First-principles data

4H-SiC (space group P6₃mc) in which Mg replaces 2.78% of the C atoms (1.3×10²¹ cm⁻³), periodic array of neutral dopants, site beside 4 Si (quasi-cubic), at the undoped r2SCAN lattice, site symmetry 1, no spin-orbit coupling by HSE06 on r2SCAN geometries (remark: not checked against measurements; another form is close in energy, and other methods may prefer it) -> calculated mean energy of the third-lowest impurity band in the gap (above the valence band edge) 3.35 eV, calculated bottom of the third-lowest impurity band in the gap (above the valence band edge) 3.12 eV, calculated top of the third-lowest impurity band in the gap (above the valence band edge) 3.64 eV, filling of the third-lowest impurity band in the gap 0.0 %, share on Mg of the third-lowest impurity band in the gap 5.0 %, share on Mg's neighbors of the third-lowest impurity band in the gap 34 %